DFT results

At the r²SCAN level, YGaN2 [R-3m, rhombohedral] shows an effective mass of electrons of 0.44 mₑ. According to MACE-MPA-0 (machine-learned potential), ordered Hf0.25Zr0.25Ti0.5O2 [C222, orthorhombic] (+3.6% [001] uniaxial strain) has a V/N of 13.3 Å^3/atom. According to HSE06@PBE, 8H-ZnS [P63mc] (+1.5% uniaxial strain along [0001]) has a calculated electronic band gap of 3.08 eV. In the lab, unstrained ZnS (8H, P63mc) shows a band gap of 3.83 eV. According to PBE, Ca3F2Br4 [I4/mmm, tetragonal] has a mass density of 2.545 g cm⁻³, an average nearest-neighbour interatomic distance of 2.519 Å, a cell parameter a of 8.504 Å, a c of 8.622 Å and an average distance from the Ca site to its first coordination shell of 2.483 Å. At the PBE level, Li2SrTaNbO7 [P4/nmm, tetragonal] shows an effective mass of electrons of 0.42 mₑ. According to PBEsol, Ni2InBi [P4mm, tetragonal] has a V/N of 17.3 Å^3/atom. According to PBEsol, PdNi3 [Cmmm] has a cell parameter a of 5.070 Å, a unit-cell parameter b of 7.086 Å, a c of 2.578 Å, a mass density of 10.13 g cm⁻³ and an average nearest-neighbour interatomic distance of 2.531 Å. According to MACE-MPA-0 (machine-learned potential), KLaSn2O6 [P4/mmm, tetragonal] (+1% equibiaxial strain in (001)) has a V/N of 14.0 Å^3/atom. At the PBE level, K3CrF7 [P4/mbm, tetragonal] shows a cell parameter a of 8.033 Å, a c of 5.632 Å, a mass density of 2.762 g cm⁻³, an average nearest-neighbour interatomic distance of 2.171 Å, a shortest Cr–neighbor distance in the first coordination shell of 1.827 Å and a d_max from Cr to its first coordination shell of 1.880 Å. According to PBEsol, KMgScN2 [P-4m2, tetragonal] (+0.8% [001] uniaxial strain) has an E_strained − E_unstrained of 0.260 meV atom⁻¹ and a uniaxial stress (tension positive) of 0.533 GPa. According to rev-vdW-DF2, AuAsF4 [Cmmm, orthorhombic] has a ΔEf of -1.30 eV/atom. According to SevenNet-l3i5 (machine-learned potential), KNaTa2O6 [P4/mmm] has a lowest optical-branch frequency at the BZ center (negative for an imaginary mode) of -48.59 1/cm. At the PBE level, Ge-I shows a compression modulus of 60 GPa. As measured, Ge (Fd-3m) has a bulk modulus of 75 GPa (diamond, 300 K). According to MACE-MPA-0 (machine-learned potential), MgB2HfO6 [R-3, rhombohedral] has a ΔEf of -3.01 eV/atom. According to LDA, NbBi [I4_1md, tetragonal] (+0.8% equibiaxial strain in (001)) has a lowest optical-branch frequency at the BZ center (negative for an imaginary mode) of 86.16 1/cm. According to HSE06@PBE, LaTaO4 [Cmc21] has a calculated lowest direct band-gap energy E_dir of 5.284 eV. According to revTPSS, CoPd [R-3m, rhombohedral] has a calculated electronic band gap of 0.00 eV. Experiment gives Pd0.5Co0.5 (alloy) a band gap of 0 eV (metallic, no gap). According to PBE, TiVO4 [Cmmm, orthorhombic] (-3% strain along [010], no Poisson relaxation) has a net magnetic moment μ of 0.17 μ_B/atom. According to GFN1-xTB (tight binding), ordered W0.5Mo0.5S1.75Se0.25 [Pm, monoclinic] (ε_biax = -1.5% in the (001) plane, all other strains zero) (remark: doubtful) has an effective mass of electrons of 1.14 mₑ. According to LDA, CuMn2BiSe4 [Cm] has a net magnetic moment μ of 0.00 μ_B/atom. According to LDA, CdSbSnI [Pmmn, orthorhombic] (external pressure of 1 GPa) has a V/N of 28.4 Å^3/atom. According to PBEsol, Sn2AlBiO6 [Fm-3m, cubic] has a ΔEf of -1.40 eV/atom. According to PBEsol, a nanosheet of GeP has a hole eff. mass (directional harmonic avg.) of 0.411 mₑ. According to PET-OMAD-S (machine-learned potential), ordered Hf0.125Ti0.875Si [Pmmm, orthorhombic] has a ΔEf of -0.60 eV/atom. According to PBEsol, Ge3S2Se [P-3m1] has a ΔEf of -0.27 eV/atom. According to PBEsol, Sn3CGe2 [P3m1, trigonal] (remark: doubtful) has an average DOS within approximately ±0.2 eV of the Fermi level of 0.120 states/eV per atom. According to r²SCAN, TiBiO3 [Pm-3m, cubic] has a V/N of 12.2 Å^3/atom. At the GFN1-xTB (tight binding) level, ordered W0.75Mo0.25S0.5Se1.5 [P3m1, trigonal] (-1% [1-100] uniaxial strain) shows an E_strained − E_unstrained of 0.998 meV atom⁻¹ and a uniaxial stress (tension positive) of -1.752 GPa. According to PBE+U, CaMn3V4O12 [Cm] has a cell parameter a of 10.57 Å, a unit-cell parameter b of 7.614 Å, a c of 7.425 Å and an interaxial angle β in the conventional cell of 134.3 degrees. According to r²SCAN, ordered Sc0.8Ga0.2N [Immm, orthorhombic] has a transverse sound velocity vt of the polycrystalline aggregate of 5.519 km/s and an elastic Debye temperature θD of 817.0 K. At the PBE level, hcp Fe [P63/mmc] (+3% uniaxial strain along [11-20]) (remark: doubtful) shows a lowest optical-branch frequency at the BZ center (negative for an imaginary mode) of 229.7 1/cm. According to PBE, Ti2Ir3Pt3B2 [P4mm] has a mass density of 14.47 g cm⁻³, an average nearest-neighbour interatomic distance of 2.196 Å, a cell parameter a of 3.912 Å, a c of 9.597 Å and an average distance from the Ti site to its first coordination shell of 2.949 Å.